When a neutral vacant gallium site (VGa) (site 1 of 3) in Ga4Zn3PtSr2 in No. 115 (30-atom cell, from the pure elements) is calculated with HSE06 (remark: doubtful: it includes the strain energy of another functional's geometry), the formation energy is 0.9 eV. We ran r2SCAN+D3(BJ)-ATM on a substitutional silicon impurity at the boron site (SiB) (site 1 of 2) in BS2 in No. 14 (1 in 16) and found that its calculated widest gap near the Fermi level is 1.692 eV and its calculated gap between filled and empty levels is 0.443 eV. We ran WC on the (100) face of CuRh2W in No. 139 (7.7 Å film) (remark: doubtful: it includes the strain energy of another functional's geometry) and found that its surface energy is 3.0 J/m². We ran PET-OMat-S (machine-learned potential) on a neutral strontium self-interstitial (Sr_i) in NiSr2H5 in No. 107 (32-atom cell, from the pure elements) and found that its formation energy is 2.1 eV. When Cu2Ir3 in No. 166 is calculated with r²SCAN, the volume is 13 Å³ per atom. When a substitutional nitrogen impurity at the oxygen site (NO) (next to 1 Be) in BeK2O2 in No. 14 (1 in 16) is calculated with HSE06, the calculated gap between filled and empty levels is 2.870 eV, the net spin moment of the cell is 1 μB and the largest spin moment on one atom is 0.565 μB. When P substituting for S in a sheet of In2TeS (1 in 9) is calculated with r2SCAN+rVV10 (remark: doubtful), the ionization potential is 5.9 eV. We ran PBEsol on ZnSr2AsSb in No. 36 and found that its elastic Debye temperature is 245.8 K. When the (001) surface of ZrCoGe in P4/nmm (19.2 Å film) is calculated with MACE-MPA-0 (machine-learned potential), the surface energy is 1.5 J/m². We ran PBEsol on the (100) face of Pd3Pt4 in No. 71 (4.1 Å film) and found that its work function is 5.2 eV. When a substitutional hafnium impurity at the zirconium site (HfZr) in Rh4ZrMg2Ge in No. 123 (1 in 4) is calculated with r²SCAN, the substitution energy is -0.3 eV. When a substitutional boron impurity at the carbon site (B_C) (site 1 of 3) in V2Nb2C3 in No. 160 (1 in 12) is calculated with r²SCAN, the lattice constant a is 3.077 Å, the lattice constant c is 28.78 Å, the mean distance from the doped site to its 6 nearest neighbours is 2.193 Å and the change in volume per atom is 0.665 %. As measured, undoped ZrSiO4 (amorphous) has a band gap of 6.0 eV. We ran GW (G0W0@r2SCAN) on Co substituting for Si in reidite (ZrSiO4) in I41/a (1 in 4) (remark: doubtful) and found that its calculated widest gap near the Fermi level is 2.042 eV. When a neutral calcium-on-antimony antisite (CaSb) in Pt3Ca2Sb in No. 166 (24-atom cell, from the pure elements) is calculated with PET-OMat-S (machine-learned potential), the formation energy is 1.3 eV. When an isolated sheet of Y2CI2 in No. 164 (2 layers) is calculated with LDA, the calculated smallest direct gap is 0.761 eV. When Ti3Si2 in P4/mbm is calculated with SG4, the density of states within about 0.4 eV of the Fermi level is 0.780 states/eV per atom.